DFT results

Calculations on RhCs3F6 (space group No. 225) with TM (remark: doubtful: it includes the strain energy of another functional's geometry) yield a formation energy from the elements of -2.46 eV/atom.

Calculations on ZnRh2Ba2 (space group No. 71) with r2SCAN yield a crystal density of 7.348 g/cm³, an average nearest-neighbor distance ⟨d_NN⟩ of 2.829 Å, a lattice parameter a of 4.242 Å, a b-axis length of 6.064 Å, a unit-cell parameter c of 9.591 Å and a minimum pair distance r_min around Rh sites of 2.557 Å.

Calculations on Ti2MoRh (space group Fm-3m) with vdW-DF3-opt1 yield a mean density of states in a window of roughly ±0.4 eV centred on E_F of 0.786 states/eV per atom.

With PET-OMAD-S (machine-learned potential), we obtain for SnAlAgS4 (space group No. 5) a formation energy from the elements of -0.54 eV/atom.

With r2SCAN, we obtain for GaZnPdPt (space group No. 99) (with the lattice vectors of PtPdAgGa) a mean density of states in a window of roughly ±0.2 eV centred on E_F of 0.296 states/eV per atom, a ⟨v_F⟩ of 8.068 10⁵ m/s, a Voigt–Reuss–Hill shear modulus of 35.93 GPa, an aggregate Young's modulus Y (VRH) of 98.13 GPa, an elastic stiffness coefficient c11 of 186.7 GPa and an elastic stiffness coefficient c12 of 77.47 GPa.

With r²SCAN+D3(BJ), we obtain for AgNCO (space group No. 63) a longest O bond length in the first coordination shell of 1.241 Å.

With r2SCAN, we obtain for In2PbFeCl6 (space group R-3) a maximum spin magnetic moment on a single atom of 3.457 Bohr magnetons.

With PET-OMat-S (machine-learned potential), we obtain for ZnCdTe2 (space group No. 160) (under biaxial strain of -3% in the (0001) plane) an atomic volume of 31.5 Å3/atom.